At the PBEsol+SOC level, the (110) tetragonal MoFe2Pt3 surface [#123] (3.8 Å thick film) shows a largest single-site spin moment (m_max) of 3.000 μB and a magnitude of the largest atomic orbital magnetic moment of 0.105 μB.
According to WC, tetragonal H4CuBO4Cl [#85] has a largest single-site spin moment (m_max) of 0.673 μB.
At the DFT (PBEsol) level, a (11-20) film of VTlF2 (about 10 Å thick (on the ordered crystal's own axes), with Ga for the outermost Tl) shows a largest single-site spin moment (m_max) of 2.331 μB.
At the HISS level, the (001) tetragonal CrBr2 surface [#136] (5.6 Å thick film) shows a largest single-site spin moment (m_max) of 3.849 μB.
According to r2SCAN meta-GGA, Hf substituting for Nb in NbVO5 [Pnma] (1 in 4) has a largest single-site spin moment (m_max) of 0.269 μB.
At the GAM level, rhombohedral MgNi2IrO6 [#146] shows a largest single-site spin moment (m_max) of 1.304 μB.
At the HSEsol level, monoclinic Tl2ReCl2Br4 [#12] (remark: not the ground state) shows a largest single-site spin moment (m_max) of 2.590 μB.
According to HSEsol, V substituting for Sn in NbSnS2Se2 [P-3m1] (1 in 4) has a largest single-site spin moment (m_max) of 1.792 μB.
At the r2SCAN meta-GGA level, a slab cut parallel to the (010) plane of Fe2PVO7 (thickness ≈ 8 Å, indexed as {11-20} in the underlying hexagonal cell) shows a largest single-site spin moment (m_max) of 3.641 μB.
At the DFT-LDA level, the (100) tetragonal PuOs2Si2 surface [#139] (4.1 Å thick film) (remark: doubtful: the result may have an error that comes from the set-up or the analysis) shows a largest single-site spin moment (m_max) of 4.534 μB.
At the rVV10 level, triclinic HFeO2 [#1] shows a largest single-site spin moment (m_max) of 3.541 μB. Experiment gives HFeO2 (α (goethite), Pnma) an ordered moment of 4 μB (for Fe).
According to r2SCAN meta-GGA, the (001) orthorhombic GdLuO3 surface [#62] (11.2 Å thick film) has a largest single-site spin moment (m_max) of 6.760 μB.
According to DFT-LDA, tetragonal KMnCl3 [#127] (remark: not the ground state) has a largest single-site spin moment (m_max) of 4.435 μB. As measured, KMnCl3 (α, Pnma) has an ordered moment of 4.6 μB (for Mn).
According to HLE16, tellurium replacing gallium (Te_Ga) in wurtzite GaP (1 out of 18) has a largest single-site spin moment (m_max) of 0.283 μB.
According to DFT (PBEsol), the (001) monoclinic GdScO3 surface [#11] (12.0 Å thick film) has a largest single-site spin moment (m_max) of 6.860 μB.
At the GAM level, monoclinic Ca2CuF8 [#12] shows a largest single-site spin moment (m_max) of 0.497 μB.
At the r2SCAN meta-GGA level, the (001) surface of CuWO4 [P21/c] (5.3 Å film) (remark: not the ground state) shows a largest single-site spin moment (m_max) of 0.679 μB.
According to r2SCAN+D3(BJ), orthorhombic Hf2WIrO8 [#65] has a largest single-site spin moment (m_max) of 0.542 μB.
According to vdW-DF2, monoclinic H2MnAsO5 [#15] (remark: not the ground state) has a largest single-site spin moment (m_max) of 3.563 μB.
According to DFT (PBEsol), Mg3VO4 [Pm-3m] has a largest single-site spin moment (m_max) of 2.402 μB.
At the r2SCAN+SOC level, Li2MnBr2Cl2 [Pmm2] shows a largest single-site spin moment (m_max) of 4.523 μB and a magnitude of the largest atomic orbital magnetic moment of 0.005 μB.
At the HSE06 hybrid DFT level, carbon replacing oxygen (C_O) (site 1 of 2) in trirutile ZnTa2O6 (4.17% C-doped) (remark: doubtful: two programs disagree under PBEsol) shows a largest single-site spin moment (m_max) of 1.026 μB.
According to DFT-LDA, a freestanding sheet of triclinic MnTa2F12 [#2] (layer count 2) has a largest single-site spin moment (m_max) of 4.570 μB.
At the r2SCAN meta-GGA level, a neutral hydrogen vacancy (V_H) (site 1 of 4) in orthorhombic KH8N3 [#20] (cell size N_atoms = 48) (remark: doubtful) shows a largest single-site spin moment (m_max) of 0.299 μB.